## reaction Rh(EtCp)(CO)2* → Rh(cyclo[C(CHCH3)CHCHCHCH])(CO)2* + H* on Rh(111) precovered with 7.6 CO per nm², supercell area of 1.57 nm²
rev-vdW-DF2 results
remark: this method missed its lab check on clean surfaces' barriers; any barrier to entering the layer is left out
E<sub>a</sub>,app (from the gas-phase reactant): -2.30 eV

## loss of one H atom from adsorbed Si<sub>2</sub>H<sub>6</sub> to the Mo(321) surface, leaving SiH<sub>3</sub>SiH<sub>2</sub>* and H*, at a silicon precoverage of 5.4 atoms per nm², supercell area of 1.11 nm²
optB88-vdW//rev-vdW-DF2 results
remark: the same calculation in rev-vdW-DF2 missed its lab check on clean surfaces' barriers
E<sub>a</sub>,app (from the gas-phase reactant): -2.52 eV

## the reaction Al(CH3)2Cl* → Al(CH3)Cl* + CH3* on Al/Ni-terminated NiAl(110) precovered with 3.0 Me-amd per nm², 1.64 nm² cell, Me-amd: N,N'-dimethylacetamidinate
optB88-vdW//rev-vdW-DF2 results
remark: the same calculation in rev-vdW-DF2 missed its lab check on clean surfaces' barriers; any barrier to entering the layer is left out
E<sub>a</sub>,app (from the gas-phase reactant): 0.29 eV

## reaction Ru(hfac)2(CO)2* → Ru(hfac)(CO)2* + hfac* on Ru(0001) precovered with 23.9 B per nm², 1.59 nm² cell, hfac: hexafluoroacetylacetonate
RPBE//rev-vdW-DF2 results
remark: the surface itself rearranges; the search may have missed a lower arrangement of the layer; only an estimate, as no saddle converged
E<sub>a</sub>,app (from the gas-phase reactant): 1.78 eV

## reaction Ru(EtCp)2* → Ru(cyclo[C(CH2CH2)CHCHCHCH])(EtCp)* + H* on Al/Ru-terminated RuAl(110)
RPBE//rev-vdW-DF2 results
E<sub>a</sub>,app (from the gas-phase reactant): 1.50 eV

## reaction Al(EtCp)I2* → AlI2* + (EtCp)* on Al-terminated Ni2Al3(10-11)
rev-vdW-DF2 results
remark: this method missed its lab check
E<sub>a</sub>,app (from the gas-phase reactant): -2.39 eV

## CH<sub>3</sub>CH<sub>2</sub>I(ads) → C<sub>2</sub>H<sub>5</sub>(ads) + I(ads) on Ir(111) at a PF<sub>3</sub> precoverage of 2.9 nm⁻², supercell area of 1.03 nm²
optB88-vdW//rev-vdW-DF2 results
remark: the same calculation in rev-vdW-DF2 missed its lab check on clean surfaces' barriers; any barrier to entering the layer is left out
E<sub>a</sub>,app (from the gas-phase reactant): -0.62 eV

## SiHCl<sub>3</sub>* dissociation into SiHCl<sub>2</sub>* and Cl* on the Si-terminated (112) surface of tetragonal MoSi<sub>2</sub> with 6.5 preadsorbed Br atoms per nm², supercell area of 1.24 nm²
optB88-vdW//rev-vdW-DF2 results
remark: the same calculation in rev-vdW-DF2 missed its lab check on clean surfaces' barriers; the layer has a lower arrangement that the search missed; the barrier may be too high, as the path starts above the reactants' lowest state; the surface itself rearranges; counts from the reactant's rearranged layer; the top may be too high, as its layer is in a higher form than the reactant's
E<sub>a</sub>,app (from the gas-phase reactant): 1.87 eV